optB88-vdW on rev-vdW-DF2 geometries gives an ordered monolayer of the carboxylic acid C11H5F17O2 (R-COOH → RCOO* + H*, R = 1H,1H,2H,2H-perfluorodecyl, H* on a surface anion) on bare wurtzite ZnO(10-10) (1.99 molecules per nm², 1 per cell) (remark: not checked against measurements) a reaction energy per molecule relative to the uncoated surface and gas-phase molecules (negative = favorable) of -3.59 eV.

optB88-vdW on rev-vdW-DF2 geometries predicts that an ordered monolayer of the phosphonic acid C18H39O3P (R-PO(OH)2 → RPO3H* + ½ H2, R = octadecyl) on bare ZrN(100) surface (4.77 molecules per nm², 1 per cell) (remark: not checked against measurements) has a reaction energy per molecule relative to the uncoated surface and gas-phase molecules (negative = favorable) of -6.11 eV.

BEEF-vdW on rev-vdW-DF2 geometries predicts that an ordered monolayer of the sulfonic acid C12H26O3S (R-SO3H → RSO3* + H*, R = dodecyl, H* on a surface anion) on uncoated hexagonal La$_2$O$_3$ (0001) (3.74 molecules per nm², 2 per cell) (remark: not checked against measurements; includes a rearrangement of the surface) has a reaction energy per molecule relative to the uncoated surface and gas-phase molecules (negative = favorable) of -3.34 eV.

optB88-vdW on rev-vdW-DF2 geometries gives an ordered monolayer of the phosphonic acid C12H11O3P (R-PO(OH)2 → RPO3H* + ½ H2, R = biphenyl-4-yl) on adsorbate-free Ag(111) surface (3.97 molecules per nm², 2 per cell) (remark: not checked against measurements) a reaction energy per molecule relative to the uncoated surface and gas-phase molecules (negative = favorable) of -2.13 eV.

optB88-vdW on rev-vdW-DF2 geometries predicts that an ordered monolayer of the alcohol C8H18O (R-OH → RO* + H*, R = octyl, H* on a surface anion) on bare GaN(10-10) (4.06 molecules per nm², 2 per cell) (remark: not checked against measurements) has a reaction energy per molecule relative to the uncoated surface and gas-phase molecules (negative = favorable) of -3.37 eV.

BEEF-vdW on rev-vdW-DF2 geometries gives an ordered monolayer of the thiol C10H5F17S (R-SH → RS* + ½ H2, R = 1H,1H,2H,2H-perfluorodecyl) on adsorbate-free Rh(111) surface (2.68 molecules per nm², 1 per cell) (remark: not checked against measurements) a reaction energy per molecule relative to the uncoated surface and gas-phase molecules (negative = favorable) of -2.43 eV and a WF of the uncoated surface of 5.36 eV.

rev-vdW-DF2 gives an ordered monolayer of the sulfonic acid C6H6O3S (R-SO3H → RSO3* + ½ H2, R = phenyl) on adsorbate-free Al(111) surface (4.84 molecules per nm², 2 per cell) (remark: not checked against measurements; a thicker slab binds a little more weakly) a reaction energy per molecule relative to the uncoated surface and gas-phase molecules (negative = favorable) of -2.23 eV and a monolayer formation energy per unit area from the uncoated surface and the gas (negative if favourable) of -10.8 eV/nm².

rev-vdW-DF2 predicts that an ordered monolayer of the phosphonic acid C7H9O3P (R-PO(OH)2 → RPO3H* + ½ H2, R = benzyl) on adsorbate-free Au(111) surface (4.58 molecules per nm², 2 per cell) (remark: not checked against measurements; without the herringbone reconstruction) has a reaction energy per molecule relative to the uncoated surface and gas-phase molecules (negative = favorable) of -0.74 eV, a monolayer formation energy per unit area from the uncoated surface and the gas (negative if favourable) of -3.4 eV/nm² and a WF of the uncoated surface of 5.48 eV.